rev-vdW-DF2//r²SCAN+rVV10 gives the etch step (*Si)SiF3 + H2O(g) → *SiH + SiF3(OH)(g) (H2O breaking the last Si-Si back bond; once the site has reacted with 2 F2) on fluorine-terminated silicon (110) with one Si-F bond per top-layer atom (1.25 nm² surface cell) (remark: r2SCAN+rVV10 missed its lab check on barriers; may include the relief of strain in an etched pit) a transition-state energy relative to the adsorbed products of 3.16 eV.

HSE06-D3(BJ)//r²SCAN+rVV10 gives the reaction Ta-O-H* + SiH3(NiPr2) → Ta-O-SiH3* + HNiPr2 (next cycle's ligand exchange; following O-H* + TaCl5 → O-TaCl4* + HCl and then O-TaCl4* + H2O → O-TaCl3(OH)* + HCl and then O-TaCl3(OH)* + H2O → O-TaCl2(OH)2* + HCl and then O-TaCl2(OH)2* + H2O → O-TaCl(OH)3* + HCl and then O-TaCl(OH)3* + H2O → O-Ta(OH)4* + HCl; the grafted Ta is bonded to one O and one OH of the surface) on α-cristobalite SiO2(101) with 4.9 single silanols per nm² (1.63 nm² cell) (remark: r2SCAN+rVV10 missed its lab check on barriers; a barrierless path may exist; a higher saddle may lie on the way; the saddle covers only a later part of the step; the saddle covers only part of the step) a transition-state energy relative to the adsorbed products of 0.41 eV.